Relaxed structures from a DFT study of B on Ga's site at the Ga core of the 90° Shockley partial in GaAs (F-43m)

They can include metastable forms and reference structures, such as a clean host or a free molecule. Learned potentials proposed many of the starting structures, and made any amorphous part.

The defect in the dipole's cell (As288BGa287, charge +2), relaxed in r2SCAN:
576
Lattice="19.6274 -19.6999 0.0151 21.968 19.6999 -0.0305 0 0 16.0337" pbc="T T T"
As 20.447 -16.821 0.017
Ga 22.734 -15.986 0.02
As 15.679 -13.531 0.013
As 22.622 -13.532 0.011
Ga 18 -12.71 0.014
As 10.977 -10.254 0.024
As 17.966 -10.249 0.008
Ga 20.285 -9.433 0.004
As 20.322 -6.974 0
Ga 29.503 -6.201 0.013
Ga 8.611 -6.106 0.021
As 29.561 -3.744 0.005
As 8.542 -3.635 0.027
Ga 3.817 -2.861 0.023
Ga 1.115 0.421 0.032
Ga 14.406 0.654 -0.002
As 35.448 2.826 0.004
Ga 37.761 3.711 -0.009
As 30.598 6.106 0.03
As 16.689 6.183 -0.009
As 23.579 6.17 -0.009
Ga 18.997 6.988 -0.012
Ga 25.913 6.984 -0.002
Ga 32.936 6.955 0.001
As 19.015 9.434 -0.004
As 25.95 9.447 -0.003
Ga 14.403 10.178 0.019
Ga 21.317 10.265 -0.01
Ga 28.278 10.271 0.011
As 21.282 12.72 -0.011
As 28.259 12.742 -0.002
Ga 16.677 13.453 -0.013
Ga 23.586 13.547 -0.011
As 23.481 16.002 -0.018
Ga 18.847 16.794 -0.019
As 3.465 -0.411 0.099
Ga 8.079 0.507 0.091
Ga 30.585 3.62 0.082
As 14.391 12.622 0.062
Ga 31.872 -3.017 0.211
As 32.43 -0.628 0.722
As 34.724 -0.618 1.741
Ga 11.007 0.756 1.728
As 10.773 3.161 1.723
As 12.226 -3.6 1.893
As 28.789 -0.475 1.941
Ga 24.326 0.43 1.923
Ga 6.559 3.78 1.937
Ga 8.709 6.963 1.909
As 16.99 -16.815 2.014
Ga 19.295 -15.982 2.019
As 19.17 -13.53 2.015
As 26.04 -13.492 1.992
Ga 14.47 -12.747 2.019
Ga 21.473 -12.709 2.012
As 14.463 -10.263 2.013
As 21.436 -10.255 2.006
As 28.313 -10.296 1.962
Ga 30.608 -9.513 1.991
Ga 9.811 -9.4 2.033
Ga 16.798 -9.44 2.015
Ga 23.736 -9.428 2.004
As 30.603 -7.088 1.999
As 16.839 -6.969 2.017
As 23.767 -6.977 1.999
As 9.82 -6.905 2.025
Ga 19.176 -6.157 2.005
Ga 26.073 -6.176 1.994
Ga 12.169 -6.089 1.962
As 5.043 -3.652 2.032
As 19.304 -3.694 2.007
As 26.165 -3.719 1.989
Ga 35.105 -3.038 2.005
Ga 14.645 -2.874 1.964
Ga 21.643 -2.858 1.991
Ga 28.469 -2.932 2.005
As 15.074 -0.421 2.029
As 21.967 -0.41 1.973
Ga 17.444 0.426 1.988
Ga 39.276 0.432 1.973
As 4.301 2.886 1.979
As 17.682 2.875 1.99
As 24.627 2.876 1.978
Ga 34.157 3.573 2.009
Ga 20.008 3.706 1.988
Ga 27.005 3.673 1.991
Ga 13.137 3.804 1.971
As 27.083 6.141 1.996
As 34.099 6.074 1.997
As 13.249 6.22 1.989
As 20.117 6.158 1.994
Ga 29.433 6.942 2.04
Ga 15.56 6.98 2.002
Ga 22.432 6.993 1.995
As 15.568 9.412 2.018
As 29.458 9.431 2.016
As 22.47 9.45 1.997
Ga 17.862 10.238 2
Ga 24.788 10.279 1.999
As 17.828 12.684 2.002
As 24.768 12.742 1.996
Ga 20.115 13.523 1.994
Ga 27.088 13.581 2.004
As 20.007 15.976 1.984
Ga 22.288 16.817 1.983
As 21.966 19.274 1.991
Ga 32.887 -6.307 2.108
Ga 7.361 -2.765 2.055
Ga 4.684 0.44 2.067
As 31.707 2.772 2.135
As 32.853 -3.876 2.234
As 7.101 -0.295 2.197
Ga 31.034 0.398 2.449
As 11.706 -0.356 3.775
Ga 11.124 -2.796 3.932
As 38.082 -0.428 3.918
Ga 27.644 0.406 3.895
Ga 35.697 0.416 3.88
Ga 9.789 3.888 3.938
As 20.469 -16.818 4.011
Ga 22.765 -15.988 4.009
As 15.676 -13.541 4.019
As 22.621 -13.541 4.014
Ga 17.999 -12.718 4.017
Ga 24.904 -12.71 4.014
As 10.978 -10.264 4.031
As 17.97 -10.259 4.014
As 24.864 -10.269 4.003
Ga 27.165 -9.498 3.978
Ga 13.302 -9.399 4.013
Ga 20.287 -9.44 4.01
As 27.162 -7.06 3.99
As 20.325 -6.982 4.005
As 13.321 -6.907 3.997
Ga 29.466 -6.336 4.002
Ga 22.639 -6.152 4
Ga 15.675 -6.117 4.014
Ga 8.662 -6.017 4.035
As 29.46 -3.921 3.992
As 36.239 -3.766 4.029
As 22.757 -3.697 3.993
As 15.766 -3.64 4.019
As 8.667 -3.5 4.042
Ga 3.793 -2.868 4.023
Ga 18.151 -2.855 4.001
Ga 25.074 -2.876 3.988
As 3.469 -0.411 4.018
As 18.464 -0.405 4.035
As 25.343 -0.422 3.962
Ga 1.143 0.427 3.994
Ga 20.839 0.427 3.989
Ga 14.007 0.47 4.046
As 28.143 2.83 4.019
As 14.226 2.906 3.955
As 21.13 2.875 3.989
As 35.42 2.859 3.996
As 7.548 3.012 4.011
Ga 16.551 3.706 3.984
Ga 23.474 3.706 3.984
Ga 37.759 3.7 3.98
As 16.668 6.15 4.005
As 23.586 6.166 3.993
As 9.824 6.292 3.958
Ga 32.938 6.941 4.011
Ga 12.129 7.026 4
Ga 18.976 6.97 3.998
Ga 25.92 6.989 3.997
As 12.128 9.449 4
As 19.006 9.419 4
As 25.964 9.458 4
Ga 14.436 10.2 4.032
Ga 21.307 10.256 4
Ga 28.296 10.297 4.012
As 21.273 12.711 3.997
As 28.299 12.784 4.005
Ga 16.689 13.484 4.014
Ga 23.576 13.538 3.996
As 23.464 15.993 3.989
Ga 18.855 16.82 3.98
Ga 30.568 3.612 4.131
As 30.593 6.098 4.072
As 14.422 12.626 4.072
Ga 31.669 -3.044 4.237
Ga 8.054 0.63 4.339
As 31.155 -0.639 4.766
Ga 10.258 0.644 5.449
As 28.85 -0.623 5.753
As 34.784 -0.477 5.929
Ga 39.262 0.422 5.929
As 10.912 2.969 5.897
As 16.974 -16.822 6.015
Ga 19.288 -15.995 6.016
As 19.164 -13.541 6.022
As 26.034 -13.489 6.035
Ga 14.509 -12.703 6.024
Ga 21.468 -12.722 6.021
As 21.432 -10.266 6.014
As 14.483 -10.233 6.014
As 28.302 -10.238 6.005
Ga 30.608 -9.476 6.023
Ga 9.812 -9.397 6.034
Ga 16.814 -9.424 6.014
Ga 23.731 -9.439 6.007
As 16.85 -6.96 6.005
As 23.755 -6.991 6.004
As 30.604 -7.048 6.03
As 9.821 -6.902 6.036
Ga 19.184 -6.151 6.005
Ga 26.062 -6.209 5.996
Ga 12.163 -6.054 6.013
As 26.128 -3.762 5.998
As 4.995 -3.699 6.023
As 19.308 -3.692 5.994
As 12.211 -3.555 6.016
Ga 28.427 -3.028 5.977
Ga 21.646 -2.86 5.995
Ga 35.083 -2.941 6.016
Ga 7.293 -2.81 6.038
Ga 14.621 -2.781 6.043
As 21.96 -0.412 5.987
Ga 17.298 0.431 6.048
Ga 24.29 0.439 5.978
As 4.227 2.883 6.025
As 17.66 2.873 5.992
As 24.603 2.884 5.998
Ga 13.198 3.75 5.994
Ga 19.99 3.696 5.989
Ga 26.966 3.7 5.994
Ga 34.239 3.69 6.04
Ga 6.477 3.775 6.041
As 13.249 6.186 5.99
As 20.112 6.152 6
As 27.07 6.161 6.009
As 34.154 6.154 6.014
Ga 8.688 7.035 5.986
Ga 15.55 6.975 6.015
Ga 22.428 6.98 5.997
Ga 29.416 6.971 6.048
As 15.573 9.412 6.033
As 22.464 9.437 6.002
As 29.452 9.45 6.024
Ga 17.869 10.23 6.007
Ga 24.781 10.259 6.003
As 17.842 12.673 6.006
As 24.749 12.718 6.001
Ga 20.12 13.535 6
Ga 27.063 13.546 6.004
As 20.012 15.992 5.989
Ga 22.295 16.831 5.992
As 21.992 19.292 5.968
Ga 32.9 -6.285 6.086
As 6.736 -0.4 6.125
Ga 4.459 0.422 6.074
As 31.91 2.826 6.15
As 32.87 -3.853 6.168
As 14.897 -0.325 6.168
Ga 32.554 0.444 6.457
As 10.171 -0.376 7.708
Ga 10.805 -2.769 7.933
As 25.5 -0.423 7.918
Ga 27.896 0.419 7.885
Ga 35.941 0.393 7.884
As 20.431 -16.823 8.034
Ga 22.713 -15.987 8.037
As 15.684 -13.531 8.031
As 22.618 -13.532 8.03
Ga 18.005 -12.712 8.029
Ga 24.894 -12.665 8.023
As 17.971 -10.251 8.021
As 10.977 -10.249 8.042
As 24.874 -10.225 8.017
Ga 13.308 -9.41 8.019
Ga 20.29 -9.435 8.019
Ga 27.174 -9.418 8.007
As 20.325 -6.975 8.012
As 27.2 -6.977 8.012
As 13.345 -6.928 7.999
Ga 29.506 -6.195 8.028
Ga 8.589 -6.116 8.042
Ga 15.696 -6.137 8.009
Ga 22.642 -6.15 8.01
As 36.234 -3.788 8.004
As 8.5 -3.655 8.048
As 15.819 -3.676 7.997
As 22.762 -3.69 8.001
As 29.564 -3.739 8.022
Ga 3.809 -2.863 8.042
Ga 18.181 -2.863 8.001
Ga 25.085 -2.868 7.998
As 18.52 -0.417 7.984
As 38.242 -0.431 7.972
Ga 20.844 0.43 7.977
As 35.456 2.829 8.021
As 7.619 2.89 8.011
As 21.115 2.878 8
As 28.179 2.858 7.975
As 14.338 3.011 8.007
Ga 23.456 3.713 8
Ga 37.771 3.711 8.008
Ga 9.85 3.798 7.954
Ga 16.622 3.765 8.006
As 30.598 6.107 8.046
As 9.834 6.225 7.969
As 16.705 6.195 8.014
As 23.574 6.166 8.007
Ga 12.129 7.003 7.992
Ga 19.001 7.001 8.007
Ga 25.907 6.979 8.014
Ga 32.937 6.959 8.018
As 12.131 9.427 7.999
As 19.022 9.445 8.014
As 25.943 9.44 8.014
Ga 14.429 10.218 8.037
Ga 21.32 10.27 8.007
Ga 28.269 10.261 8.029
As 21.282 12.724 8.006
As 28.243 12.727 8.016
Ga 16.692 13.472 8.004
Ga 23.584 13.547 8.007
As 23.475 16.002 8
Ga 18.858 16.804 7.998
As 3.451 -0.412 8.117
Ga 1.109 0.42 8.051
Ga 7.881 0.411 8.111
Ga 30.584 3.621 8.098
As 14.406 12.654 8.08
Ga 31.875 -3.012 8.228
Ga 13.854 0.633 8.268
As 32.434 -0.623 8.739
Ga 11.627 0.647 9.359
As 34.728 -0.613 9.758
As 12.229 -3.539 9.891
Ga 24.332 0.429 9.929
As 16.996 -16.813 10.038
Ga 19.302 -15.982 10.048
As 19.172 -13.531 10.035
As 26.039 -13.492 10.009
Ga 14.471 -12.745 10.034
Ga 21.474 -12.711 10.034
As 14.464 -10.26 10.026
As 21.439 -10.256 10.025
As 28.302 -10.242 10.005
Ga 30.611 -9.495 10.013
Ga 9.814 -9.387 10.05
Ga 16.8 -9.439 10.025
Ga 23.738 -9.425 10.024
As 30.605 -7.072 10.02
As 16.842 -6.97 10.019
As 23.767 -6.974 10.017
As 9.826 -6.89 10.039
Ga 19.178 -6.156 10.016
Ga 26.075 -6.177 10.021
Ga 12.17 -6.036 9.972
As 19.307 -3.694 10.01
As 26.165 -3.719 10.009
Ga 35.109 -3.032 10.024
Ga 21.645 -2.857 10.002
Ga 28.469 -2.932 10.023
Ga 14.672 -2.806 9.982
As 28.786 -0.474 9.956
As 15.209 -0.395 10.023
As 21.979 -0.409 9.968
Ga 17.497 0.426 10.014
Ga 39.287 0.434 10
As 4.235 2.878 10.026
As 17.685 2.88 10.017
As 24.627 2.877 9.99
As 10.946 2.959 9.963
Ga 34.159 3.574 10.025
Ga 19.999 3.709 10.012
Ga 27.004 3.674 10.006
Ga 6.476 3.772 9.977
Ga 13.186 3.846 9.978
As 27.084 6.143 10.012
As 34.1 6.075 10.013
As 20.122 6.16 10.01
As 13.266 6.257 10.011
Ga 8.689 7.034 9.959
Ga 15.571 7.002 10.016
Ga 22.433 6.994 10.012
As 15.581 9.432 10.035
As 29.46 9.435 10.032
As 22.47 9.45 10.014
Ga 17.873 10.251 10.019
Ga 24.786 10.276 10.017
As 17.835 12.696 10.02
As 24.761 12.737 10.014
Ga 20.121 13.531 10.013
Ga 27.078 13.572 10.023
As 20.013 15.984 10.004
Ga 22.293 16.823 10.006
As 21.98 19.281 10.026
Ga 32.891 -6.295 10.127
As 5.026 -3.665 10.053
Ga 7.342 -2.789 10.095
Ga 4.645 0.433 10.107
Ga 29.434 6.946 10.056
As 31.707 2.773 10.151
As 32.856 -3.866 10.253
As 7.028 -0.335 10.257
Ga 31.032 0.398 10.465
As 11.74 -0.299 11.704
As 38.082 -0.427 11.937
Ga 27.643 0.408 11.911
Ga 35.696 0.416 11.898
As 15.676 -13.541 12.035
As 22.62 -13.54 12.04
Ga 17.998 -12.717 12.035
Ga 24.902 -12.708 12.026
As 10.979 -10.261 12.045
As 17.969 -10.258 12.028
As 24.863 -10.267 12.026
Ga 27.166 -9.498 12.032
Ga 13.301 -9.392 12.022
Ga 20.286 -9.438 12.026
As 27.161 -7.059 12.026
As 20.324 -6.98 12.019
As 13.323 -6.899 11.999
Ga 29.465 -6.335 12.026
Ga 15.684 -6.13 12.02
Ga 22.637 -6.149 12.018
As 29.458 -3.92 12.013
As 36.24 -3.765 12.047
As 15.789 -3.663 12.012
As 22.756 -3.693 12.008
Ga 18.172 -2.864 12.015
Ga 25.073 -2.872 12.006
Ga 11.171 -2.712 11.95
As 18.57 -0.421 12.023
As 25.341 -0.419 11.978
Ga 1.154 0.428 12.041
Ga 14.051 0.436 11.978
Ga 20.906 0.428 12.006
As 28.143 2.831 12.034
As 14.229 2.895 11.985
As 21.147 2.879 12.005
As 35.419 2.859 12.014
As 7.557 3.013 12.01
Ga 16.543 3.704 12.013
Ga 23.484 3.711 12.001
Ga 37.759 3.701 12
Ga 9.819 3.85 12.01
As 16.676 6.151 12.017
As 23.593 6.171 12.01
As 9.838 6.264 11.954
Ga 32.938 6.943 12.026
Ga 12.129 7.038 12.008
Ga 18.98 6.972 12.012
Ga 25.926 6.994 12.014
As 19.009 9.421 12.018
As 12.126 9.458 12.021
As 25.969 9.464 12.016
Ga 14.436 10.205 12.046
Ga 21.31 10.259 12.018
Ga 28.301 10.305 12.028
As 21.276 12.713 12.017
As 28.309 12.792 12.02
Ga 16.69 13.487 12.032
Ga 23.578 13.54 12.017
As 23.468 15.995 12.012
Ga 18.855 16.821 12
As 20.469 -16.818 12.055
Ga 22.765 -15.988 12.066
Ga 8.673 -5.999 12.05
As 8.701 -3.483 12.06
Ga 3.797 -2.867 12.05
As 3.486 -0.409 12.084
Ga 30.568 3.613 12.146
As 30.593 6.1 12.088
As 14.422 12.63 12.09
Ga 31.667 -3.044 12.257
Ga 8.055 0.634 12.335
As 31.151 -0.639 12.784
Ga 10.304 0.766 13.372
As 28.846 -0.622 13.771
As 34.777 -0.481 13.944
As 16.968 -16.823 14.038
Ga 19.281 -15.994 14.045
As 19.161 -13.539 14.043
As 26.039 -13.488 14.045
Ga 14.506 -12.703 14.039
Ga 21.466 -12.717 14.042
As 21.427 -10.263 14.034
As 28.318 -10.302 14.04
As 14.481 -10.234 14.025
Ga 30.603 -9.489 14.047
Ga 9.816 -9.397 14.05
Ga 16.813 -9.429 14.031
Ga 23.727 -9.438 14.026
As 16.851 -6.967 14.02
As 23.752 -6.989 14.024
As 9.829 -6.901 14.048
Ga 19.185 -6.156 14.024
Ga 26.058 -6.204 14.022
Ga 12.174 -6.065 14.023
As 26.124 -3.757 14.019
As 5.022 -3.68 14.044
As 19.316 -3.698 14.014
As 12.229 -3.569 14.021
Ga 28.423 -3.027 13.996
Ga 14.649 -2.872 14.047
Ga 21.654 -2.86 14.016
Ga 35.078 -2.946 14.034
As 15.075 -0.421 14.013
As 21.981 -0.412 14.022
Ga 17.451 0.428 14.016
Ga 24.305 0.442 14.006
Ga 39.254 0.421 13.952
As 17.687 2.876 14.005
As 24.612 2.887 14.016
Ga 20.015 3.704 14.007
Ga 26.973 3.703 14.012
Ga 13.119 3.759 13.966
As 13.255 6.188 13.995
As 20.121 6.158 14.015
As 27.074 6.164 14.026
As 34.152 6.153 14.029
Ga 8.717 6.95 14.01
Ga 15.554 6.976 14.016
Ga 22.437 6.987 14.014
As 15.57 9.409 14.048
As 22.471 9.444 14.02
As 29.455 9.453 14.04
Ga 17.867 10.228 14.023
Ga 24.788 10.268 14.021
As 17.839 12.67 14.024
As 24.761 12.728 14.018
Ga 20.118 13.532 14.019
Ga 27.078 13.561 14.019
As 20.01 15.989 14.008
Ga 22.293 16.829 14.013
As 21.983 19.288 13.996
As 30.601 -7.061 14.053
Ga 32.895 -6.294 14.106
Ga 7.332 -2.798 14.055
Ga 4.526 0.434 14.125
As 4.295 2.891 14.07
Ga 34.235 3.69 14.055
Ga 6.559 3.785 14.068
Ga 29.419 6.974 14.065
As 32.865 -3.86 14.186
As 6.841 -0.368 14.202
As 31.907 2.824 14.166
As 10.789 3.094 14.155
Ga 32.55 0.442 14.474
As 10.497 -0.343 15.706
As 25.503 -0.42 15.947
Ga 27.899 0.42 15.907
Ga 35.931 0.39 15.9
B 9.831 3.832 15.945
Ga 24.898 -12.668 16.037
As 24.875 -10.228 16.031
Ga 13.31 -9.423 16.035
Ga 27.181 -9.439 16.019
As 27.201 -6.993 16.027
As 13.348 -6.945 16.012
Ga 15.7 -6.161 16.032
Ga 22.639 -6.15 16.03
As 36.224 -3.803 16.02
As 15.833 -3.698 16.024
As 22.762 -3.69 16.024
Ga 18.195 -2.877 16.023
Ga 25.083 -2.862 16.018
Ga 10.873 -2.796 15.972
As 18.529 -0.428 16.021
As 38.227 -0.44 15.986
Ga 20.859 0.43 16.011
As 21.13 2.877 16.017
As 28.18 2.859 15.994
As 7.894 3.019 16.014
As 14.281 3.031 15.995
Ga 23.469 3.716 16.018
Ga 16.633 3.751 16.013
As 9.831 5.961 15.975
Ga 12.088 6.918 15.998
As 12.102 9.36 16.016
